Computed values

crystal, symmetry, functional, density [g/cm³], energy above competing phases [meV/atom]
Li2CoIO6, P-1, r2SCAN+U, 4.98, 62